{"formula": "K₃Na₃Ge₄O", "sg": "P6₃mc, #186", "xc": "r2SCAN", "magnetic moment per atom [Bohr magnetons per atom]": 0.00}
{"formula": "MoCr₂", "sg": "Fd-3m, #227", "xc": "r2SCAN", "magnetic moment per atom [Bohr magnetons per atom]": 0.00}
{"formula": "Cd9Te7Se2", "sg": "F222", "xc": "r2SCAN+rVV10", "magnetic moment per atom [Bohr magnetons per atom]": 0.00}
{"formula": "Li₂ZnC₆As", "sg": "P-6m2, #187", "xc": "r2SCAN", "magnetic moment per atom [Bohr magnetons per atom]": 0.00}
{"formula": "YHf3N4", "sg": "P63/mmc", "xc": "r2SCAN", "magnetic moment per atom [Bohr magnetons per atom]": 0.00}
{"formula": "GdZn₁₅GaGe₁₅As₂₄P₈", "sg": "P1, #1", "xc": "r2SCAN", "remark": "the magnetic order is undecided", "magnetic moment per atom [Bohr magnetons per atom]": 0.11}
{"formula": "Cs₃AgCu₂Te₂S", "sg": "Cmcm, #63", "xc": "r2SCANh", "magnetic moment per atom [Bohr magnetons per atom]": 0.00}
{"formula": "LaRu2P2", "sg": "I4/mmm", "xc": "r2SCAN", "magnetic moment per atom [Bohr magnetons per atom]": 0.00}
{"formula": "SrSi₄O₉", "sg": "Pbcm, #57", "xc": "r2SCAN", "magnetic moment per atom [Bohr magnetons per atom]": 0.00}
{"formula": "Ge₂₄PN₃₁", "sg": "R3m, #160", "xc": "r2SCANh", "magnetic moment per atom [Bohr magnetons per atom]": 0.00}
{"formula": "La₈FeGa₃V₄O₂₄", "sg": "P-1, #2", "xc": "HSE06", "magnetic moment per atom [Bohr magnetons per atom]": 0.07}
{"formula": "Y₃IrO₆", "sg": "P2₁/c, #14", "xc": "HSE06", "magnetic moment per atom [Bohr magnetons per atom]": 0.00}
{"formula": "AlSbSiO₆", "sg": "P4₂nm, #102", "xc": "r2SCAN", "magnetic moment per atom [Bohr magnetons per atom]": 0.00}
{"formula": "K₂HfO₂(O₂)", "sg": "C2/c, #15", "xc": "r2SCAN", "magnetic moment per atom [Bohr magnetons per atom]": 0.00}
{"formula": "Ni₅Be₄Te", "sg": "P4/nmm, #129", "xc": "r2SCAN", "remark": "the magnetic order is undecided", "magnetic moment per atom [Bohr magnetons per atom]": 0.02}
{"formula": "PtSi₁₅O₃₂", "sg": "C2/m, #12", "xc": "PBEsol", "magnetic moment per atom [Bohr magnetons per atom]": 0.00}
{"formula": "TlIn₄Al₆IrO₁₈", "sg": "P-31m, #162", "xc": "r2SCANh", "magnetic moment per atom [Bohr magnetons per atom]": 0.00}
{"formula": "GdBeScO₄", "sg": "Pnma, #62", "xc": "r2SCAN", "remark": "the magnetic order is undecided", "magnetic moment per atom [Bohr magnetons per atom]": 1.00}
{"formula": "La₂Pd₅Si₂", "sg": "P4/mmm, #123", "xc": "r2SCAN", "magnetic moment per atom [Bohr magnetons per atom]": 0.00}
{"formula": "Y₂CoIn", "sg": "P4/mmm, #123", "xc": "r2SCAN", "magnetic moment per atom [Bohr magnetons per atom]": 0.25}
{"formula": "PbSn₃O₈", "sg": "P2/m, #10", "xc": "r2SCAN+rVV10", "magnetic moment per atom [Bohr magnetons per atom]": 0.00}
{"formula": "KIn(O2)F2", "sg": "P42/mmc", "xc": "r2SCAN", "magnetic moment per atom [Bohr magnetons per atom]": 0.00}
{"formula": "Ba₄Zn₅As₄O₃", "sg": "I-4m2, #119", "xc": "r2SCAN+rVV10", "magnetic moment per atom [Bohr magnetons per atom]": 0.00}
{"formula": "SrCaSiO₄", "sg": "P2₁/c, #14", "xc": "r2SCAN", "magnetic moment per atom [Bohr magnetons per atom]": 0.00}
{"formula": "In₂SnO₅", "sg": "C2/c, #15", "xc": "HSE06", "magnetic moment per atom [Bohr magnetons per atom]": 0.00}
{"formula": "Nb₄ZnC₂", "sg": "P6₃/mmc, #194", "xc": "r2SCAN", "magnetic moment per atom [Bohr magnetons per atom]": 0.00}
{"formula": "MgFe₇Sc₁₅InS₃₂", "sg": "R3m, #160", "xc": "r2SCAN", "magnetic moment per atom [Bohr magnetons per atom]": 0.07}
{"formula": "MgSc₄(SH)₂S₆", "sg": "Imm2, #44", "xc": "r2SCAN", "magnetic moment per atom [Bohr magnetons per atom]": 0.00}
{"formula": "Li₃Sb(OH)₆Cl₂", "sg": "R-3m, #166", "xc": "r2SCAN", "magnetic moment per atom [Bohr magnetons per atom]": 0.00}
{"formula": "Rb₃NbTeS₃", "sg": "P1, #1", "xc": "r2SCAN+rVV10", "magnetic moment per atom [Bohr magnetons per atom]": 0.00}
{"formula": "Sm₁₂ScPd₁₁AgSn₁₁", "sg": "Amm2, #38", "xc": "r2SCAN", "remark": "4f moments left out", "magnetic moment per atom [Bohr magnetons per atom]": 0.00}
{"formula": "GdMgAlO4", "sg": "Pnma", "xc": "r2SCAN", "remark": "the magnetic order is undecided", "magnetic moment per atom [Bohr magnetons per atom]": 0.00}